DFT results

crystal & symmetry & system & theory & work function φ [eV] \\
\hline
BaZn (1 1 0) surface & Pm-3m, cubic & - & DFT-r2SCAN & 2.5 \\
ThRhCd2 (0 4 1) surface & Cmcm, orthorhombic & - & DFT-r2SCAN & 3.9 \\
NbPd7 & Cmmm & (401) surface & DFT-r2SCAN & 4.9 \\
ZnAl (0001) surface & R-3m, rhombohedral & - & r²SCAN+D4 & 4.2 \\
K3In4Bi4 (1 0 1) surface & Immm, orthorhombic & - & r²SCAN+rVV10 & 2.7 \\
CaCu2Si2 (1 0 2) surface & I4/mmm, tetragonal & - & DFT-r2SCAN & 3.5 \\
NbMo3 (0 1 0) surface & Immm, orthorhombic & - & DFT-r2SCAN & 4.5 \\
Ti2Si (1 1 1) surface & I4/mcm, tetragonal & - & DFT-PBEsol & 4.0 \\
NdRhGe3 (1 0 0) surface & I4mm, tetragonal & - & DFT-r2SCAN & 4.1 \\
La3MgBi5 (30-34) surface & P63/mcm, hexagonal & - & r²SCAN+rVV10 & 4.0 \\
BaAlGeF & P4/nmm & (102) surface & DFT-r2SCAN & 3.0 \\
Sr3Nb2O7 (0 0 1) surface & I4/mmm, tetragonal & - & DFT-r2SCAN & 1.8 \\